Simulation summary

| Formula | Case | Method | Remark | Result |
|---|---|---|---|---|
| amorphous Al2O3 with a surface F density of 7.2 nm⁻² | reaction [C5H15NSi]* + HfCl4 → [C5H15NSi]·HfCl4 at a full inhibitor layer of (dimethylamino)trimethylsilane (bound by SiMe3(NMe2) → SiMe3(NMe2)*; 0.9 per nm²), 1.11 nm² cell, gas at 10 Pa | transition-state theory on HSE06-D3(BJ)//r2SCAN+rVV10 | not checked against measurements; one patch of a glass that a learned potential made; the slab has a lower form; with estimated vibrations | log10(k/s⁻¹) from the adsorbed state at 250 °C -11.2 |
| amorphous SiO2 with 4.1 OH per nm² | (1-ethyl-1,4-cyclohexadiene)(ethylbenzene)ruthenium adsorbed on a full inhibitor layer of trimethoxy(propyl)silane (bound by Si(nPr)(OMe)3 + H* → SiC5H13O2* + CH4O; 2.8 per nm²), 1.45 nm² cell | rev-vdW-DF2//r2SCAN+rVV10 | not checked against measurements; one patch of a glass that a learned potential made; the slab has a lower form | molecular adsorption energy (negative if bound) -0.64 eV |
| pristine Ru(0001) | reaction Ru(tmm)(CO)3 → Ru(tmm)(CO)2* + CO* (Ru(tmm)(CO)3 = tricarbonyl(trimethylenemethane)ruthenium) at a full inhibitor layer of FC6H4NH2 (bound by FC6H4NH2 → C6H5NF* + ½ H2; 2.5 per nm²), 1.57 nm² cell | r2SCAN+rVV10 | not checked against measurements; from a constrained structure, not a true saddle; the inhibitors move aside, over an unknown barrier; the top may be a constrained point on the way into the layer | ETS relative to the separated reactants 1.17 eV; shift of the transition-state energy by the inhibitor, inhibited less uninhibited surface, each at its best site 5.11 eV |
| amorphous HfO2 with 6.7 OH/nm² | reaction [C8H17O3P]* + HfCl4 → Cl* + [C8H17O3P]HfCl3* at a full inhibitor layer of octylphosphonic acid (bound by OctPO3H2 + OH* → PC8H17O3* + H* + H2O; 5.0 per nm²), 1.19 nm² cell, gas at 10 Pa | transition-state theory on HSE06-D3(BJ)//r2SCAN+rVV10 | not checked against measurements; one patch of a glass that a learned potential made; the reference layer relaxed to a lower form; the top may be a constrained point on the way into the layer; with estimated vibrations | Arrhenius activation energy for reaction from the adsorbed state (250 °C) 1.65 eV; log10(k/s⁻¹) from the adsorbed state at 250 °C -4.5; log10(k_rev/s⁻¹) at 250 °C 4.9; lg(rf / s⁻¹) per site, reverse reaction excluded, T = 250 °C -13.9 |
| a-Si3N4 surface bearing 4.3 NH2 groups and 4.3 NH groups per nm² | reaction [C9H21NO3Si]H* + Ru(EtCp)2 → [C9H21NO3Si]Ru(EtCp)* + EtCpH (Ru(EtCp)2 = bis(ethylcyclopentadienyl)ruthenium) at a full inhibitor layer of (3-aminopropyl)triethoxysilane (bound by APTES → SiC9H22NO3* + H*; 1.7 per nm²), 1.16 nm² cell, gas at 10 Pa | transition-state theory on rev-vdW-DF2//r2SCAN+rVV10 | not checked against measurements; a spectator ligand has slipped on or left its metal; an unconfirmed saddle; its edge-sharing tetrahedra may be unusually reactive; one patch of a glass that a learned potential made; the reference layer relaxed to a lower form; the slab has a lower form; with estimated vibrations | log10(k/s⁻¹) from the adsorbed state at 250 °C -20.0 |
| amorphous MoO3 with 4.1 OH per nm² (a model of molybdenum's native oxide), carrying the product of O-H* + MoO2(acac)2 → O-MoO2(acac)* + Hacac | reaction MoO2(acac)* + H2 → (MoO2(acac)·H2)* (with its H-H bond parted), 1.46 nm² cell, gas at 10 Pa | transition-state theory on rev-vdW-DF2//r2SCAN+rVV10 | not checked against measurements; from a constrained structure, not a true saddle; one patch of a glass that a learned potential made; the precursor's own reaction is doubtful; with estimated vibrations | log10 of the net rate per site in s⁻¹ at 150 °C, for this reaction in the absence of competing ones -16.7; log10 of the net rate per site in s⁻¹ at 250 °C, for this reaction in the absence of competing ones -12.7; log10 of the net rate per site in s⁻¹ at 350 °C, for this reaction in the absence of competing ones -10.5; log10 of the net rate per site in s⁻¹ at 450 °C, for this reaction in the absence of competing ones -10.3 |
| pristine Cu(111) | reaction Ru(PhEt)(Et-chd) → RuC8H12* + C8H10* (Ru(PhEt)(Et-chd) = (1-ethyl-1,4-cyclohexadiene)(ethylbenzene)ruthenium), 1.48 nm² cell | optB88-vdW//r2SCAN+rVV10 | not checked against measurements; a structure isn't fully relaxed | energy of the adsorbed products relative to the separated reactants, with surface annealing -1.53 eV |
| bare W(110) | AlCl3 adsorbed on a full inhibitor layer of aniline (bound by aniline → C6H6N* + ½ H2; 2.7 per nm²), 1.48 nm² cell | transition-state theory on r2SCAN+rVV10 | not checked against measurements; with estimated vibrations | Arrhenius activation energy of molecular desorption at 250 °C 1.77 eV; log10 of the pre-exponential for desorption of the adsorbed molecule without reaction, in s⁻¹, at 250 °C 16.7; log10 k_des (k_des in s⁻¹) for desorption of the intact molecule at 150 °C -4.5; log10 k_des (k_des in s⁻¹) for desorption of the intact molecule at 250 °C -0.4; log10 k_des (k_des in s⁻¹) for desorption of the intact molecule at 350 °C 2.3 |
| a-WO3 surface (4.1 OH nm⁻²) representing the native oxide of tungsten | reaction O-H* + Hf(NMe2)4 → O-Hf(NMe2)3* + HNMe2 (Hf(NMe2)4 = tetrakis(dimethylamido)hafnium) at a full inhibitor layer of butylphosphonic acid (bound by BuPO3H2 + OH* → PC4H10O3* + H2O; 1.4 per nm²), less one molecule per cell,, 1.46 nm² cell | r2SCAN+rVV10 | not checked against measurements; may be too low, as electrons probably enter the slab's coarsely sampled conduction band; one patch of a glass that a learned potential made | energy of the adsorbed products relative to the separated reactants -2.45 eV; reaction energy including product desorption, relative to the separated reactants -1.85 eV |
| clean TiN(100) | reaction Ru(cymene)(chd) → Ru(chd)* + cymene* (Ru(cymene)(chd) = (1,3-cyclohexadiene)(p-cymene)ruthenium) at a full inhibitor layer of aniline (bound by aniline → C6H6N* + ½ H2; 4.5 per nm²), less one molecule per cell,, 1.78 nm² cell, gas at 10 Pa | transition-state theory on optB88-vdW//r2SCAN+rVV10 | not checked against measurements; from a constrained structure, not a true saddle; its electronic state is in doubt; the inhibitors move aside, over an unknown barrier; with estimated vibrations | log10(k/s⁻¹) from the adsorbed state at 250 °C -39.5 |
| disordered RuO2/Ru(0001) with 3.8 OH nm⁻², a stand-in for ruthenium's native oxide | reaction O-H* + Mo(NMe2)4 → O-Mo(NMe2)3* + HNMe2 (Mo(NMe2)4 = tetrakis(dimethylamido)molybdenum), 1.57 nm² cell, gas at 10 Pa | transition-state theory on rev-vdW-DF2//r2SCAN+rVV10 | this method missed its lab check on sticking probabilities; a lower path may exist; its electronic state is in doubt; one patch of a glass that a learned potential made | log10(k_rev/s⁻¹) at 250 °C 10.8; decadic logarithm of the reaction probability per incident molecule at 250 °C 0.0 |
| hydroxylated monoclinic ZrO2 (-111) surface with a bridging OH density of 4.5 nm⁻² | reaction MoCl5 → MoCl4* + Cl* at a full inhibitor layer of trimethoxy(propyl)silane (bound by Si(nPr)(OMe)3 + H* → SiC5H13O2* + CH4O; 2.3 per nm²), less one molecule per cell,, 1.33 nm² cell, gas at 10 Pa | transition-state theory on HSE06-D3(BJ)//r2SCAN+rVV10 | not checked against measurements; from a constrained structure, not a true saddle; in the adsorbed product the ligand only bridges to the surface; no saddle was found; other bonds change too; with estimated vibrations | log10 of the net rate per site in s⁻¹ at 250 °C, for this reaction in the absence of competing ones 4.1; log10 of the net rate per site in s⁻¹ at 400 °C, for this reaction in the absence of competing ones 4.1; log10 of the net rate per site in s⁻¹ at 550 °C, for this reaction in the absence of competing ones 4.0 |